First-principles data

## MFM capacitor of wurtzite-structure Al$_{0.67}$Sc$_{0.33}$N (0001) on Pt(111) and under Pd(111), with the electrodes shorted, 8 cation planes thick, ordered alloy with zigzag chains of the rarer cation, fcc Pt and fcc Pd strained to fit the film, abrupt single-domain model, polarized toward the top interface
HSE06 band edges on the r²SCAN+rVV10 line-up results
remark: this method missed its lab check
electron barrier (interface that the polarization points away from): 2.16 eV
electron barrier (interface that the polarization points toward): 2.14 eV
hole barrier (interface that the polarization points away from): 2.03 eV
hole barrier (interface that the polarization points toward): 2.05 eV

## a shorted capacitor of polar (Pca21) Hf0.5Zr0.5O2 (111) between Rh(111) electrodes, 6 cation planes thick, ordered alloy, fcc Rh strained to fit the film, abrupt single-domain model, polarization counted from cubic fluorite, with 1/2 O added for each outermost cation at its top interface, polarized away from the top interface
TASK on r²SCAN+rVV10 geometries results
remark: the same calculation in HSE06 missed its lab check
electron barrier (interface that the polarization points away from): 3.13 eV
electron barrier (interface that the polarization points toward): 2.62 eV
hole barrier (interface that the polarization points away from): 2.17 eV
hole barrier (interface that the polarization points toward): 2.68 eV